Calculated properties

* AlGaZnO4 (Imma): r2SCAN a-axis length 5.760 Å, b-axis lattice constant 5.835 Å, cell length c 8.220 Å
* tetragonal zirconium trialuminide: r2SCAN a-axis length 3.998 Å, cell length c 17.21 Å; vs expt.: a = 4.013, c = 17.32 Å (D0_23 type)
* ZrTiCN (P4/mmm), molybdenum-for-titanium substitution, substitution level 1/8: r2SCAN a-axis length 3.207 Å, cell length c 4.430 Å, ⟨dNN⟩ (dopant site, 6-fold coordination) 2.312 Å, relative variation of the volume per atom -0.039 %
* Pt2HfSeTe5 (P3m1), phosphorus-for-tellurium substitution (site 4 of 5), substitution level 1/20: PBE+D3(BJ) a-axis length 3.952 Å, cell length c 16.65 Å, ⟨dNN⟩ (dopant site, 3-fold coordination) 2.449 Å, relative variation of the volume per atom -1.354 %
* TiZrS2Se2 (P-3m1): PBE+D3(BJ) a-axis length 3.545 Å, cell length c 11.55 Å
* PdSeS (Pca21): PBEsol a-axis length 5.719 Å, b-axis lattice constant 5.633 Å, cell length c 7.337 Å, density 6.111 g/cc, mean nearest-neighbour distance 2.277 Å, average distance from Se to its 3 nearest neighbors 2.379 Å
* PbSb2O3S3 (Cm), tin-for-antimony substitution, substitution level 1/6: r2SCAN a-axis length 5.837 Å, b-axis lattice constant 9.965 Å, cell length c 5.940 Å, ⟨dNN⟩ (dopant site, 3-fold coordination) 2.089 Å, relative variation of the volume per atom 0.650 %
* Si2GeSn (Pmma): LDA a-axis length 4.000 Å, b-axis lattice constant 4.050 Å, cell length c 11.50 Å
* NbTaN (P4/nmm), oxygen-for-nitrogen substitution, substitution level 1/8: PBEsol a-axis length 3.120 Å, cell length c 7.944 Å, ⟨dNN⟩ (dopant site, 6-fold coordination) 2.281 Å, relative variation of the volume per atom 0.265 %
* HgMnO3 (Pm-3m), Ag substituting for Hg, 12.5% Ag: PBE a-axis length 3.797 Å, ⟨dNN⟩ (dopant site, 12-fold coordination) 2.731 Å, relative variation of the volume per atom -0.540 %
* MoWS2Se2 (P3m1), iodine-for-sulfur substitution (next to 3 W), +1.5% biaxial strain in the (0001) plane, 1/8 doping: PBE+D3(BJ) a-axis length 3.261 Å, cell length c 12.58 Å, ⟨dNN⟩ (dopant site, 3-fold coordination) 2.773 Å, relative variation of the volume per atom 1.790 %
* Y3Cs3N2 (P-62m): PBE a-axis length 7.037 Å, cell length c 7.420 Å